Relaxed structures from a DFT study of the P vacancy at the In core of the 30° Shockley partial in InP (F-43m)

They can include metastable forms and reference structures, such as a clean host or a free molecule. Learned potentials proposed many of the starting structures, and made any amorphous part.

The defect in the dipole's cell (In288P287, charge +1), relaxed in r2SCAN:
575
Lattice="22.3452 -20.4671 0.9988 21.172 20.4671 -0.9253 0 0 16.707" pbc="T T T"
P 13.001 9.796 -0.386
In 27.551 7.201 -0.269
P 27.513 9.759 -0.259
In 29.905 10.634 -0.343
P 17.889 6.392 -0.219
P 25.141 6.366 -0.203
In 20.31 7.227 -0.19
P 20.281 9.783 -0.195
In 15.434 10.62 -0.248
In 22.697 10.625 -0.198
P 15.473 13.182 -0.208
In 25.107 14.031 -0.192
P 22.699 13.182 -0.15
In 17.901 14.026 -0.145
P 25.134 16.587 -0.104
In 15.852 0.449 0.033
P 18.024 16.583 -0.006
In 20.436 17.472 -0.024
P 13.517 -0.477 0.142
In 28.025 -3.004 0.191
P 33.018 -3.779 0.325
In 13.542 -3.033 0.295
In 11.171 -6.571 0.486
In 32.978 -6.347 0.54
P 11.223 -4.054 0.497
P 8.733 -7.291 0.624
In 6.35 -3.009 0.744
In 35.409 -2.927 0.91
P 6.401 -0.445 0.878
In 4.07 0.468 1.003
P 42.981 -0.437 1.113
In 40.591 0.433 1.187
P 35.635 -0.395 1.285
P 4.412 3.003 1.253
In 6.863 3.833 1.313
P 6.922 6.389 1.429
In 35.929 3.899 1.524
P 9.98 -0.639 1.635
P 35.969 6.445 1.558
In 9.358 7.206 1.626
P 11.891 2.926 1.724
P 33.528 3.13 1.674
In 31.144 7.27 1.687
P 31.128 9.817 1.725
In 11.795 10.658 1.695
In 28.851 3.765 1.818
P 28.772 6.337 1.795
P 14.239 6.391 1.778
In 26.31 10.619 1.835
P 31.291 -0.471 1.924
P 26.436 2.953 1.925
In 14.299 3.833 1.851
P 21.519 6.377 1.904
In 16.666 7.227 1.865
In 23.933 7.219 1.885
P 16.652 9.786 1.851
P 23.901 9.775 1.887
In 19.075 10.626 1.899
P 19.095 13.185 1.95
P 26.304 13.175 1.881
In 26.586 0.4 2.021
P 19.176 2.981 1.953
In 21.59 3.823 1.958
In 21.512 14.038 1.952
In 23.996 17.465 2.018
P 24.181 -0.446 2.083
In 12.247 0.415 2.149
In 19.337 0.431 2.126
P 21.588 16.596 2.061
In 24.344 -2.996 2.243
P 16.936 -0.419 2.185
P 19.539 -17.477 2.304
In 21.947 -16.615 2.257
P 22.007 -14.058 2.339
In 24.423 -13.21 2.346
In 21.983 -6.391 2.341
P 29.244 -3.85 2.326
P 21.928 -3.836 2.253
In 17.09 -2.974 2.297
In 31.663 -2.964 2.318
In 33.517 0.666 2.31
In 17.2 -13.187 2.401
P 24.442 -10.651 2.376
P 17.197 -10.634 2.429
In 19.605 -9.79 2.379
In 26.862 -9.809 2.421
P 26.855 -7.25 2.385
P 19.573 -7.235 2.361
In 14.744 -6.404 2.449
In 29.281 -6.408 2.45
P 14.7 -3.846 2.41
In 9.963 -3.104 2.482
P 31.724 -10.685 2.572
In 12.369 -9.824 2.565
P 12.351 -7.274 2.61
P 34.17 -7.237 2.656
In 7.531 -6.44 2.72
P 7.56 -3.888 2.783
In 7.831 0.428 2.809
In 36.599 -6.407 2.865
P 36.673 -3.846 2.959
In 39.117 -3.003 3.052
P 2.987 -0.441 3.111
P 39.379 -0.455 3.248
In 0.603 0.439 3.174
In 36.99 0.38 3.357
P 8.138 2.93 3.385
P 37.104 2.962 3.57
P 10.583 6.313 3.738
In 34.771 7.275 3.662
In 10.593 3.729 3.753
In 32.381 3.988 3.787
P 32.344 6.514 3.785
P 13.002 9.79 3.808
In 29.925 10.649 3.825
P 30.039 2.961 3.926
In 12.999 7.217 3.854
In 27.562 7.217 3.881
P 27.527 9.775 3.906
In 15.427 10.637 3.929
In 30.116 0.386 4.033
P 15.519 2.985 3.982
P 22.814 2.969 4.047
In 17.949 3.822 4.03
In 25.219 3.815 4.004
P 17.883 6.38 3.966
P 25.154 6.371 3.963
In 20.305 7.22 3.992
P 20.284 9.779 3.988
In 22.701 10.627 3.982
P 15.452 13.204 3.97
P 22.714 13.187 4.031
In 17.88 14.04 4.037
In 25.126 14.043 3.988
P 17.947 16.598 4.145
P 25.201 16.606 4.077
In 20.372 17.466 4.146
P 27.73 -0.456 4.158
P 20.576 -0.435 4.195
In 15.655 0.437 4.24
In 22.97 0.419 4.159
P 23.139 -17.472 4.343
In 25.559 -16.611 4.349
In 20.706 -2.987 4.33
In 18.324 -16.622 4.4
P 25.63 -14.054 4.44
In 20.798 -13.206 4.433
P 23.201 -7.243 4.435
P 18.307 -3.836 4.375
P 25.558 -3.849 4.357
In 27.976 -2.997 4.373
P 13.219 -0.431 4.375
P 18.389 -14.061 4.475
In 28.054 -13.209 4.507
P 20.808 -10.647 4.465
P 28.089 -10.646 4.522
In 15.996 -9.795 4.528
In 23.223 -9.801 4.459
P 15.967 -7.244 4.521
In 18.368 -6.39 4.45
In 25.62 -6.405 4.457
P 33.007 -3.739 4.496
In 13.472 -2.983 4.478
P 13.598 -10.651 4.622
In 30.516 -9.799 4.639
P 30.528 -7.224 4.571
In 11.111 -6.361 4.672
In 32.946 -6.321 4.697
P 11.056 -3.769 4.692
P 8.731 -7.264 4.797
In 6.443 -3.001 4.916
In 35.461 -2.968 5.047
P 6.748 -0.441 5.005
In 4.305 0.427 5.145
In 33.592 0.662 5.105
P 42.894 -0.443 5.299
In 40.51 0.434 5.377
P 4.451 2.982 5.419
P 35.835 -0.466 5.481
In 6.888 3.819 5.47
P 6.933 6.382 5.591
In 35.953 3.906 5.667
P 35.976 6.451 5.737
P 33.567 3.106 5.846
In 9.363 7.21 5.795
P 11.841 2.897 5.934
In 31.14 7.298 5.891
P 31.126 9.84 5.91
In 11.789 10.683 5.873
In 14.268 3.816 6.047
In 28.8 3.849 5.976
P 14.218 6.387 5.977
P 28.754 6.4 5.977
In 16.652 7.225 6.042
P 16.639 9.788 6.028
In 26.317 10.604 6.01
P 31.452 -0.372 6.123
P 19.191 2.978 6.126
P 26.413 2.972 6.103
In 21.604 3.818 6.133
P 21.53 6.373 6.079
In 23.944 7.212 6.057
P 23.906 9.768 6.062
In 19.066 10.626 6.074
P 19.085 13.186 6.122
P 26.303 13.16 6.063
In 21.505 14.039 6.124
In 26.517 0.42 6.221
P 21.577 16.599 6.211
In 23.99 17.475 6.169
P 16.965 -0.43 6.281
P 24.133 -0.445 6.276
In 19.36 0.428 6.26
In 21.93 -16.612 6.435
P 21.899 -3.842 6.435
In 24.301 -2.994 6.41
P 19.52 -17.477 6.478
P 22.001 -14.055 6.516
In 24.416 -13.199 6.524
P 19.572 -7.235 6.543
In 21.983 -6.396 6.518
P 14.706 -3.853 6.537
P 29.24 -3.818 6.5
In 17.096 -2.982 6.454
In 31.654 -2.894 6.461
In 17.207 -13.183 6.575
P 17.198 -10.631 6.613
P 24.441 -10.641 6.551
In 19.606 -9.79 6.558
In 26.864 -9.801 6.6
P 26.856 -7.239 6.56
In 14.752 -6.407 6.607
In 29.277 -6.384 6.63
In 12.103 0.41 6.569
P 31.726 -10.681 6.747
In 12.371 -9.82 6.702
P 12.355 -7.273 6.7
P 34.146 -7.205 6.832
In 7.529 -6.459 6.909
In 9.929 -3.102 6.922
P 7.533 -3.911 7.006
In 36.583 -6.403 7.055
P 36.634 -3.839 7.172
In 39.081 -2.986 7.228
P 3.015 -0.429 7.197
In 7.688 0.451 7.238
In 0.623 0.438 7.284
P 39.324 -0.436 7.466
In 36.944 0.478 7.573
P 8.095 2.971 7.588
P 9.936 -0.628 7.747
P 37.106 3.024 7.751
In 34.76 7.291 7.834
In 32.367 3.911 7.932
P 10.574 6.339 7.919
In 10.564 3.757 7.951
P 32.354 6.461 7.953
In 12.983 7.265 8.042
P 12.971 9.855 8.017
In 29.909 10.635 8.014
In 30.118 0.523 8.093
P 15.554 2.985 8.149
P 29.984 3.05 8.083
P 17.895 6.392 8.135
In 27.552 7.208 8.089
P 27.516 9.764 8.097
In 15.418 10.644 8.109
P 22.812 2.965 8.235
In 17.969 3.84 8.198
In 25.217 3.815 8.199
P 25.144 6.368 8.151
In 20.316 7.225 8.163
P 20.286 9.781 8.158
In 22.702 10.621 8.155
P 15.435 13.211 8.159
P 22.702 13.178 8.201
In 17.874 14.036 8.214
In 25.111 14.026 8.16
P 25.137 16.583 8.248
P 27.757 -0.426 8.3
P 17.965 16.598 8.292
In 20.398 17.472 8.314
P 20.528 -0.431 8.386
In 15.858 0.45 8.388
In 22.931 0.413 8.359
P 23.145 -17.473 8.506
In 25.568 -16.613 8.506
P 25.505 -3.853 8.522
In 20.692 -2.983 8.518
In 27.885 -2.974 8.496
P 13.522 -0.475 8.496
In 18.339 -16.607 8.58
P 25.633 -14.056 8.605
In 20.801 -13.202 8.613
P 20.812 -10.645 8.642
In 23.225 -9.801 8.639
P 23.201 -7.245 8.612
In 18.355 -6.386 8.629
In 25.618 -6.41 8.634
P 18.287 -3.829 8.559
P 18.394 -14.051 8.653
In 28.061 -13.221 8.674
P 28.085 -10.654 8.698
In 15.981 -9.789 8.705
P 15.949 -7.234 8.702
P 30.517 -7.225 8.744
P 32.987 -3.741 8.667
In 13.547 -3.031 8.65
P 13.571 -10.623 8.799
In 30.51 -9.803 8.814
In 11.174 -6.569 8.842
In 32.933 -6.333 8.904
P 11.228 -4.052 8.853
P 8.737 -7.29 8.978
In 6.352 -3.008 9.097
In 35.412 -2.864 9.222
P 6.4 -0.444 9.232
In 4.069 0.471 9.355
P 42.974 -0.438 9.461
In 40.587 0.435 9.521
P 35.654 -0.356 9.618
P 4.414 3.007 9.606
In 6.865 3.841 9.666
P 6.926 6.4 9.782
In 35.928 3.907 9.854
P 35.969 6.451 9.906
P 9.979 -0.637 9.989
P 33.525 3.139 10.026
In 9.362 7.224 9.982
P 11.893 2.93 10.077
P 14.241 6.4 10.129
In 31.147 7.276 10.054
P 31.13 9.822 10.086
In 11.752 10.786 10.091
In 31.251 -2.783 10.16
P 31.232 -0.311 10.23
In 14.3 3.839 10.202
In 28.826 3.812 10.231
P 28.765 6.372 10.175
In 16.669 7.233 10.213
In 23.938 7.217 10.242
P 16.652 9.793 10.195
P 23.905 9.774 10.241
In 19.076 10.63 10.246
In 26.314 10.617 10.193
P 26.307 13.174 10.235
P 19.182 2.978 10.306
P 26.425 2.966 10.295
In 21.595 3.82 10.315
P 21.525 6.375 10.258
P 19.094 13.191 10.293
In 21.512 14.04 10.299
P 24.165 -0.443 10.448
In 26.56 0.416 10.397
P 21.575 16.599 10.393
In 23.988 17.467 10.361
P 16.942 -0.423 10.539
In 12.244 0.416 10.498
In 19.342 0.428 10.483
In 21.945 -16.615 10.607
P 21.914 -3.839 10.613
In 24.322 -2.991 10.62
In 33.542 0.675 10.644
P 19.536 -17.476 10.651
P 22.005 -14.059 10.693
In 24.421 -13.212 10.7
P 24.437 -10.653 10.73
In 19.605 -9.791 10.732
P 26.837 -7.253 10.741
P 19.573 -7.236 10.713
In 21.983 -6.393 10.693
P 29.074 -3.875 10.653
In 17.096 -2.977 10.653
In 17.201 -13.185 10.75
P 17.197 -10.633 10.781
In 26.856 -9.814 10.779
In 14.747 -6.403 10.804
In 29.267 -6.443 10.822
P 14.704 -3.846 10.765
In 9.964 -3.103 10.835
P 31.721 -10.66 10.931
In 12.372 -9.821 10.922
P 12.353 -7.272 10.966
P 34.054 -7.055 11.132
In 7.533 -6.44 11.074
P 7.562 -3.888 11.135
In 36.545 -6.413 11.241
In 7.831 0.433 11.161
P 36.642 -3.833 11.299
In 39.145 -2.994 11.384
P 2.983 -0.44 11.461
In 0.599 0.44 11.522
P 39.392 -0.448 11.599
In 37.024 0.434 11.67
P 8.138 2.934 11.737
P 37.108 2.994 11.91
In 34.771 7.264 12.018
In 10.593 3.734 12.105
P 10.584 6.321 12.089
P 32.345 6.496 12.147
P 12.998 9.814 12.143
In 32.385 3.969 12.156
In 12.995 7.233 12.195
In 29.924 10.65 12.185
P 30.047 2.929 12.3
P 15.522 2.978 12.326
P 17.886 6.378 12.312
P 25.151 6.373 12.327
In 20.307 7.22 12.342
In 27.558 7.223 12.266
P 20.286 9.779 12.334
P 27.525 9.78 12.273
In 15.431 10.636 12.275
In 22.702 10.628 12.333
P 15.461 13.204 12.308
In 25.127 14.045 12.337
In 30.113 0.344 12.445
P 22.813 2.968 12.41
In 17.95 3.82 12.38
In 25.215 3.818 12.38
P 22.716 13.189 12.377
In 17.89 14.041 12.384
P 25.196 16.608 12.421
P 27.72 -0.461 12.522
In 22.969 0.418 12.532
P 17.959 16.603 12.49
In 20.387 17.467 12.491
P 20.576 -0.437 12.557
In 15.655 0.431 12.59
P 23.137 -17.471 12.695
In 18.335 -16.611 12.748
In 25.558 -16.609 12.7
P 25.55 -3.855 12.723
P 18.309 -3.839 12.735
In 20.709 -2.989 12.698
P 13.217 -0.432 12.724
P 18.39 -14.055 12.828
P 25.631 -14.053 12.793
In 20.799 -13.204 12.787
P 20.805 -10.646 12.819
In 23.219 -9.803 12.815
P 23.192 -7.246 12.79
In 18.369 -6.394 12.805
In 25.609 -6.411 12.82
In 13.472 -2.984 12.831
In 27.961 -2.993 12.798
In 28.055 -13.205 12.862
P 28.089 -10.642 12.879
In 15.995 -9.8 12.882
P 15.967 -7.248 12.875
P 30.525 -7.207 12.939
P 13.597 -10.661 12.977
In 30.516 -9.782 13
In 11.111 -6.362 13.028
P 11.056 -3.77 13.045
P 8.731 -7.263 13.153
In 32.828 -5.986 13.227
In 6.438 -3.001 13.264
P 6.743 -0.44 13.353
In 33.544 0.59 13.439
In 36.046 -2.83 13.522
In 4.301 0.429 13.495
P 42.896 -0.441 13.654
In 40.515 0.441 13.737
P 35.886 -0.371 13.835
P 4.449 2.983 13.771
In 6.887 3.819 13.823
P 6.934 6.382 13.944
In 35.946 3.877 14.03
P 35.97 6.427 14.092
In 9.363 7.213 14.149
P 33.567 3.039 14.201
In 31.137 7.286 14.249
In 11.788 10.688 14.212
P 11.839 2.893 14.283
P 14.224 6.373 14.305
P 28.761 6.363 14.343
P 31.125 9.829 14.265
P 31.521 -0.677 14.387
In 14.269 3.805 14.389
In 28.826 3.801 14.366
P 21.524 6.375 14.433
In 16.654 7.219 14.387
In 23.936 7.216 14.416
P 16.647 9.781 14.369
P 23.901 9.772 14.417
In 19.071 10.623 14.42
In 26.31 10.611 14.369
P 26.298 13.167 14.418
P 19.185 2.978 14.48
P 26.421 2.961 14.467
In 21.597 3.82 14.49
P 19.098 13.184 14.464
In 21.515 14.042 14.472
In 23.995 17.476 14.519
In 31.88 -3.336 14.613
P 24.145 -0.452 14.641
P 16.962 -0.433 14.635
In 19.356 0.427 14.617
In 26.534 0.408 14.607
P 21.584 16.601 14.561
P 19.518 -17.471 14.831
In 21.931 -16.613 14.788
P 29.302 -3.85 14.841
P 21.916 -3.841 14.8
In 17.093 -2.985 14.809
In 24.328 -3.002 14.8
P 21.998 -14.057 14.87
In 17.2 -13.194 14.931
In 24.413 -13.204 14.878
P 24.434 -10.649 14.906
In 19.602 -9.794 14.914
P 26.827 -7.258 14.923
P 19.57 -7.238 14.899
In 21.981 -6.396 14.877
P 14.703 -3.857 14.891
In 12.099 0.406 14.919
P 17.194 -10.64 14.968
In 26.855 -9.815 14.958
In 14.751 -6.412 14.961
In 29.236 -6.406 14.987
P 31.727 -10.679 15.101
In 12.37 -9.829 15.057
P 12.354 -7.28 15.055
P 34.154 -7.204 15.158
In 7.525 -6.456 15.262
In 9.925 -3.104 15.273
In 36.594 -6.457 15.406
P 7.527 -3.909 15.356
P 3.016 -0.429 15.55
P 36.777 -3.897 15.641
In 39.207 -2.99 15.639
In 0.625 0.439 15.641
In 7.681 0.449 15.586
P 39.337 -0.434 15.831
P 8.092 2.968 15.939
In 36.958 0.486 16.001
P 9.931 -0.63 16.098
P 37.112 3.03 16.121
In 34.755 7.272 16.191
In 10.561 3.749 16.302
In 32.364 3.873 16.283
P 10.574 6.328 16.269
P 32.352 6.428 16.301
In 30.25 0.297 16.437
P 30.032 2.88 16.417
In 12.994 7.222 16.376
P 15.548 2.984 16.499
P 22.808 2.965 16.588
In 17.962 3.84 16.551
In 25.215 3.811 16.552
P 27.811 -0.463 16.651
P 20.528 -0.432 16.741
In 22.933 0.412 16.714
P 23.144 -17.473 16.861
In 18.346 -16.605 16.942
In 25.567 -16.614 16.859
P 18.286 -3.83 16.914
P 25.592 -3.846 16.885
In 20.692 -2.984 16.873
P 25.633 -14.057 16.958
P 18.394 -14.05 17.01
In 20.802 -13.2 16.968
In 28.062 -13.223 17.029
P 20.813 -10.644 16.997
In 23.225 -9.799 16.995
P 23.201 -7.242 16.97
In 18.353 -6.388 16.984
In 25.616 -6.401 16.999
P 28.091 -10.658 17.051
In 15.977 -9.796 17.06
P 15.946 -7.239 17.056
P 30.536 -7.225 17.091
P 13.568 -10.638 17.153
In 30.514 -9.796 17.169
